According to MACE-MPA-0 (machine-learned potential), a neutral native Sb interstitial in ordered GaAs₀.₈Sb₀.₂ in No. 82 (40-atom simulation cell, with respect to the elemental phases) has a defect formation energy of 3.3 eV.
At the r2SCAN+rVV10 level, the (10-10) surface of CoMoAs2 in P63/mmc (5.9 Å film) shows an E_vac − E_F of 4.8 eV.
At the MACE-MPA-0 (machine-learned potential) level, Pt₂OCl₂ in No. 141 shows a single-crystal elastic constant C11 of 77.64 GPa, a single-crystal elastic constant C12 of 15.46 GPa, a single-crystal elastic constant C13 of 25.07 GPa, a single-crystal elastic constant C33 of 34.65 GPa, a single-crystal elastic constant C44 of -1.72 GPa and a largest normal-mode wavenumber at the simulation cell's Brillouin-zone center of 324.3 cm^-1.
According to r2SCAN-L, Fr₂PdAs in No. 38 has a D(E) averaged from about 0.4 eV below to about 0.4 eV above E_F of 0.575 states/eV per atom.
According to PBEsol, RaAgSF in No. 129 has a harmonic mean of the directional hole effective masses of 0.657 mₑ, a polycrystalline shear modulus in the Voigt-Reuss-Hill approximation of 25.78 GPa, a Young's modulus E in the Hill approximation of 67.44 GPa, a single-crystal elastic constant C11 of 101.1 GPa and a single-crystal elastic constant C12 of 32.60 GPa.
At the r²SCAN level, a Pd atom occupying a Co lattice site in CaCo₂BP in No. 107 (1-in-10 replacement) shows an energy of substitution of 0.5 eV.
According to rev-vdW-DF2, Hf₃S₂SeTe₃ in No. 8 (remark: doubtful: it includes the strain energy of another functional's geometry) has a formation energy per atom of -1.2 eV atom⁻¹.
At the optB88-vdW level, a (0001)-oriented surface of Sc₄HfAl₂ in No. 166 (14.5 Å slab) shows an E_vac − E_F of 2.9 eV.
At the HSE06 level, the (11-20) surface of Ag6InAl in R-3 (7.6 Å film) (remark: doubtful: it includes the strain energy of another functional's geometry) shows an E_surf of 0.8 J/m2.
According to r2SCAN+SOC, a neutral S-on-Ge antisite in Y8Ge3PS4 in R-3m (32-atom cell) has a D(E) averaged from about 0.4 eV below to about 0.4 eV above E_F of 0.231 states/eV per atom.
At the r²SCAN level, a Hf atom occupying a Sn lattice site in stannite Cu₂CdSnSe₄ in No. 121 (1-in-4 replacement) shows an energy of substitution of -2.2 eV.
According to mBEEF, Y8GaAl2 in P-1 has a D(E) averaged from about 0.4 eV below to about 0.4 eV above E_F of 0.957 states/eV per atom.